According to HISS, YLu₂Sc₃Pd₆ [Immm] (+1% uniaxial strain along [001], other dimensions held) has a theoretical band gap of 0.00 eV.
According to GGA-PBEsol, IrCo₄Pt₂ [R3m] has a DOS within ~0.2 eV of EF of 1.161 states/eV per atom, a spin polarization P close to the Fermi level of -28.62 % and a highest spin magnetic moment among all atomic sites of 1.766 μ_B.
At the GGA-PBEsol level, Pt2MoTeSe5 [Cm] shows a formation energy of -0.31 eV per atom.
According to r²SCAN, Co₆PtGe₄ [P3m1] has a magnetic moment per atom of 0.56 Bohr magnetons per atom.
According to GFN1-xTB (tight binding), NbW3S7Se [P3m1] (remark: without LO-TO splitting) has an ω_max(Γ) of 448 1/cm.
According to HSE06+D3(BJ), C₄H₂₀Cl₆Ir₂O₆ [P-1] (remark: doubtful) has an electron effective mass m* of 3.70 m_e.
At the HSE level, zinc-blende InP [F-43m] (+4.5% shear strain between [001] and [110]) shows an average nearest-neighbor distance ⟨dNN⟩ of 2.537 angstrom, a shortest P nearest-neighbour distance of 2.537 angstrom and a longest P bond length in the first coordination shell of 2.575 angstrom.
According to HSE, Nb11W [Cmmm] has a theoretical band gap of 0.00 eV.
At the GGA-PBEsol level, Ni₃PtCu [R3m] (at 2.5 GPa) shows a magnetic moment per atom of 0.41 Bohr magnetons per atom.
According to LDA, Cs₂NaTiCl₆ [Fm-3m] has a spin polarization P close to the Fermi level of 100 % and a highest spin magnetic moment among all atomic sites of 1.045 μ_B.
According to GGA-PBEsol, Hg₂Zn₃Se₂STe₂ [P1] (P1 order with 54% unlike pairs) has a mass per unit volume of 6.595 g/cm³, an average nearest-neighbor distance ⟨dNN⟩ of 2.471 angstrom, a cell length a of 7.285 angstrom, a lattice parameter b of 8.391 angstrom and a c of 9.391 angstrom.
At the LDA level, Rb2ZnSnTe4 [I-42m] (remark: doubtful: it includes the strain energy of another functional's geometry) shows a formation energy of -0.61 eV per atom.
At the HSE level, MoN [P63/mmc] (+1.5% shear strain between [0001] and [11-20]) shows a theoretical band gap of 0.00 eV. Experiment gives unstrained MoN (phase not stated) a band gap of 0 eV (a metal, no gap).
At the GGA-PBEsol level, Mg₂IrCuO₆ [R3] shows a V/N of 10.2 Å^3/atom.
At the r²SCAN level, Ti₂CoAl [I4/mmm] shows a DOS within ~0.2 eV of EF of 0.792 states/eV per atom, a spin polarization P close to the Fermi level of 27.99 % and a highest spin magnetic moment among all atomic sites of 1.163 μ_B.
At the HSE06+D3(BJ) level, C₆H₁₂AgN₂O₈ [P-1] (+2.4% biaxial strain in the (001) plane) shows a theoretical band gap of 0.00 eV.